Computed values

Cl/Si(100)-(2×1) with Cl-Si-Si-Cl dimers, etch step (*Si)2(*SiCl)SiCl + HF(g) → (*Si)2SiClF + *SiHCl (HF breaking the Si-Si dimer bond), simulation cell of 1.18 nm² by transition-state theory on r2SCAN+rVV10 (remark: this method missed its lab check on barriers) → log10 of the reaction rate per free site in s⁻¹ from the gas phase at 1 Torr and 25 °C -20.8, log10 of the reaction rate per free site in s⁻¹ from the gas phase at 1 Torr and 250 °C -10.5, log10 of the reaction rate per free site in s⁻¹ from the gas phase at 1 Torr and 600 °C -5.0, log10 of the rate constant in s⁻¹ for passage from the adsorbed state through the TS at 25 °C -14.7, log10 of the rate constant in s⁻¹ for passage from the adsorbed state through the TS at 250 °C -3.5